(CH3)3CNH(ads) → (CH3)3CN(ads) + H(ads) on tetragonal MoSi2(110) (Mo/Si termination) by r2SCAN+rVV10//rev-vdW-DF2 (remark: not checked against measurements) → ΔrE for separately adsorbed species -0.69 eV
*NH2 + *O → *NH + *OH on the mixed Ni/Si-terminated NiSi(111) surface by RPBE//rev-vdW-DF2 (remark: not checked against measurements) → ΔrE for separately adsorbed species 0.29 eV
otherwise H-covered 4H-SiC(000-1) with bilayer steps, reaction SiCl2(g) → SiCl2* (addition to dangling bonds; the Si atom bridges the two sites) at an atom of a step's edge and the lower terrace's nearest (bare Si and bare C), 2.62 nm² cell by r2SCAN+rVV10 (remark: not checked against measurements) → E_rxn (product vs. separated reactants) -4.09 eV
amorphous Si3N4 with 4.3×10¹⁴ cm⁻² NH2 and 4.3×10¹⁴ cm⁻² NH, reaction [C5HF6O2]* + HfCp(NMe2)3 → NMe2* + [C5HF6O2]Hf(C5H5)(NMe2)2 (HfCp(NMe2)3 = (cyclopentadienyl)tris(dimethylamido)hafnium) at a full inhibitor layer of hexafluoroacetylacetone (enol) (bound by Hhfac + NH2* → C5HO2F6* + NH3; 1.7 per nm²), less one molecule per cell,, 1.16 nm² cell by optB88-vdW//r2SCAN+rVV10 (remark: not checked against measurements; its edge-sharing tetrahedra may be unusually reactive; one patch of a glass that a learned potential made; other bonds change too; the slab has a lower form) → adsorbed-product state energy with respect to the isolated reactants -1.80 eV, reaction energy from the separated reactants to the separated products -0.59 eV
amorphous HfO2 network, reaction Hf-O + H2O → Hf-OH + H-O of one molecule with one Hf-O bond, mean over 3 typical bonds by rev-vdW-DF2 on r2SCAN+rVV10 geometries (remark: the same calculation in r2SCAN+rVV10 missed its lab check on reaction energies; a learned potential made the glass; the search is unsure in glasses with a metal; many such bonds gave no path; at some sites the attacked bond doesn't fully break; the search may have missed a lower form; at some sites it includes a lasting rearrangement of the glass) → net reaction energy E_rxn (reference: molecule in vacuum and empty glass matrix, negative values favorable) 0.82 eV
N atom transfer from adsorbed HCN to the Si-terminated C54-TiSi2(111) surface, leaving CH* by RPBE//rev-vdW-DF2 (remark: not checked against measurements) → ΔrE for separately adsorbed species -0.80 eV
the reaction cyclo[C(CH3)(SiI3)CHCHCHCH]* → cyclo[C(CH3)(SiI2)CHCHCHCH]* + I* on Si-terminated PtSi(011) (axes b < a < c) by r2SCAN+rVV10//rev-vdW-DF2 (remark: not checked against measurements) → ΔrE for separately adsorbed species -1.88 eV
amorphous Al2O3 with 7.2 OH per nm², reaction Mo(CO)6 → Mo(CO)5* + CO at a full inhibitor layer of trichloro(propyl)silane (bound by Si(nPr)Cl3 + H* → SiC3H7Cl2* + HCl; 2.7 per nm²), less one molecule per cell,, 1.11 nm² cell by optB88-vdW//r2SCAN+rVV10 (remark: not checked against measurements; one patch of a glass that a learned potential made; the slab has a lower form) → adsorbed-product state energy with respect to the isolated reactants -0.10 eV
elementary step Al(CH3)BrCl* → AlBrCl* + CH3* on Al3Sc(111) with mixed Al/Sc termination by RPBE//rev-vdW-DF2 (remark: this method puts whole depositions too far uphill) → ΔrE for separately adsorbed species 0.31 eV
CHCHCHCHC(ads) → CHCCHCHC(ads) + H(ads) on the Ru(10-11) surface by rev-vdW-DF2 (remark: not checked against measurements) → ΔrE for separately adsorbed species -0.10 eV
clean Cu(110), etch step CCl4(g) → CCl2 (on 2 Cu) + 2 Cl (each on 2 Cu), where the CCl2 is held only through its Cl, with no bond from its C to the surface (CCl4 breaking its C-Cl bond), 1.08 nm² cell by r2SCAN+rVV10 (remark: not checked against measurements; a far lower form of the product probably exists; a structure isn't fully relaxed) → product energy with respect to the separated reactants -2.96 eV
reaction Al(N(CH3)2)(iPr-amd)* → Al(N(CH3)2)* + iPr-amd* on Al/Ni-terminated NiAl(110), iPr-amd: N,N'-diisopropylacetamidinate by r2SCAN+rVV10//rev-vdW-DF2 (remark: this method puts whole depositions too far uphill) → ΔrE for separately adsorbed species 1.01 eV
*MoO2(NH)Cl → *MoO2(HCl)N on β-Mo2N(001) (Mo/N termination) by optB88-vdW//rev-vdW-DF2 (remark: this method puts whole depositions too far uphill; the program warned about an electronic state) → ΔrE for separately adsorbed species 2.28 eV
elementary step CH3NCH* → CH3* + HCN* on Ti5Si3(0001) with mixed Si/Ti termination by r2SCAN+rVV10//rev-vdW-DF2 (remark: not checked against measurements; run without spin, with rev-vdW-DF2's change with spin added; the program warned about an electronic state) → ΔrE for separately adsorbed species -1.90 eV
IrH(PF3)3(ads) → Ir(PF3)3(ads) + H(ads) on the Ir(111) surface by optB88-vdW//rev-vdW-DF2 (remark: this method puts whole depositions too far uphill) → ΔrE for separately adsorbed species -0.28 eV
hydrogenated amorphous silicon carbonitride (SiCN:H) with 39% H (modelled as Si36N22C28H54), reaction Si-CH3 + HBr → Si-Br + CH4 of one molecule with one Si-CH3 bond, at one 1.86 Å bond picked as typical, with the attacked Si bonded to 2 N and 2 C, and the leaving C to 3 H and 1 Si at angles of 110°, 110° and 113° to the bond by PBE0-D3(BJ) on r2SCAN+rVV10 geometries (remark: the same calculation in r2SCAN+rVV10 missed its lab check on reaction energies; the glass is a bond-switching model) → reaction energy (relative to the gas-phase molecule and pristine glass, by-product in the gas phase, negative if exothermic) -1.29 eV
a-Ta2O5 slab with 4.7 surface OH per nm², reaction Hf(MeCp)2Me2 → Hf(MeCp)2Me* + Me* (Hf(MeCp)2Me2 = dimethylbis(methylcyclopentadienyl)hafnium), 1.27 nm² cell by optB88-vdW//r2SCAN+rVV10 (remark: not checked against measurements; one patch of a glass that a learned potential made; the slab has a lower form) → adsorbed-product state energy with respect to the isolated reactants -1.92 eV
the reaction Mo(CH2CHCH2)Cp(CO)2* → MoCp(CO)2* + CH2CHCH2* on Mo(110) by r2SCAN+rVV10//rev-vdW-DF2 (remark: this method puts whole depositions too far uphill) → ΔrE for separately adsorbed species -1.46 eV
the reaction WOCl4* + SiH3* → WOCl3* + SiH3Cl* on W(110) by rev-vdW-DF2 (remark: this method puts whole depositions too far uphill) → ΔrE for separately adsorbed species -0.41 eV
SiHI* dissociation to SiH* + I* on Si-terminated RhSi(011), a MnP-type structure indexed with b < a < c by rev-vdW-DF2 (remark: not checked against measurements) → ΔrE for separately adsorbed species 0.03 eV
decomposition of chemisorbed or physisorbed AlHCl to surface-bound AlH and Cl on Al/Co-terminated CoAl(110) by rev-vdW-DF2 (remark: this method puts whole depositions too far uphill) → ΔrE for separately adsorbed species 0.59 eV
CH3CH_ads → CH3C_ads + H_ads on silicon-terminated NbSi2(10-12) by r2SCAN+rVV10//rev-vdW-DF2 (remark: not checked against measurements) → ΔrE for separately adsorbed species -0.22 eV
MoOI3_ads → MoI3_ads + O_ads on silicon-terminated Mo3Si(110) by RPBE//rev-vdW-DF2 (remark: this method puts whole depositions too far uphill) → ΔrE for separately adsorbed species -0.32 eV
CH2C(C)OH(ads) → CHC(C)OH(ads) + H(ads) on the Rh(211) surface by optB88-vdW//rev-vdW-DF2 (remark: not checked against measurements) → ΔrE for separately adsorbed species -0.34 eV